Computed values

## α-cristobalite SiO$_{2}$(101) slab bearing 4.9 single silanols (≡Si-OH) per square nanometer of surface, loss peak (mostly the O-H stretch of OH bonded to Hf; the higher in wavenumber of 2 such) in the infrared difference spectrum (after less before, reacting groups only, field normal to the surface, 20 cm-1 line width) of the step Hf-O-H* + Ti(OMe)4 → Hf-O-Ti(OMe)3* + MeOH (earlier: HfCl4 binds at O-H and loses Cl as HCl, then H2O replaces the grafted group's Cl with OH, releasing HCl (three times)), in-plane cell area of 1.6 nm²
r2SCAN+rVV10 results
remark: not checked against measurements; the product may have lower forms
I$_{IR}$ lost per cell (one line of equal height): 100 km/mol

## α-Al$_{2}$O$_{3}$(0001) (hydroxylated, bridging OH: 15.3 nm⁻²), loss peak (mostly the antisymmetric C-H stretch of CH3 bonded to N) in the infrared difference spectrum (after less before, reacting groups only, field normal to the surface, 20 cm-1 line width) of the step O-H* + O-SiMe2(NMe2)* → (O)2SiMe2* + HNMe2 (earlier: SiMe2(NMe2)2 binds at O-H and loses NMe2 as HNMe2), in-plane cell area of 1.4 nm²
r2SCAN+rVV10 results
remark: not checked against measurements; the product may have lower forms
I$_{IR}$ lost per cell (one line of equal height): 19 km/mol